Simulation summary

Compound & Symmetry & Case & Method & Remark & Result \\
\hline
LiMgIr$_{4}$Sn$_{4}$ & Pmm2, #25 & 1 + 1 superlattice & HSE06 & - & calculated band gap 0.00 eV \\
AuZn$_{2}$ & Fm-3m, #225 & - & HSE06 & doubtful: it includes the strain energy of another functional's geometry & energy of formation -0.12 eV/atom \\
EuZnGe & P63/mmc & - & r2SCAN & - & volume 22.6 Å³/atom \\
NbS & P-6m2 & - & r2SCAN & - & energy of formation -1.08 eV/atom \\
Fe$_{2}$Co$_{2}$Ni$_{3}$Pd$_{3}$ & Pc, #7 & 2 + 2 superlattice & PBEsol & - & net moment 1.19 μB/atom \\
Hf4Ni & I4/mmm & - & r2SCAN & - & volume 19.6 Å³/atom \\
Ni$_{4}$SnBiSb$_{2}$ & Pmm2, #25 & 1 + 1 superlattice & PBEsol & - & density of states within about 0.4 eV of the Fermi level 0.533 states/eV per atom \\
Eu$_{2}$HFCl$_{2}$ & P-4m2, #115 & 1 + 1 superlattice & SevenNet-0 (machine-learned potential) & - & volume 19.4 Å³/atom \\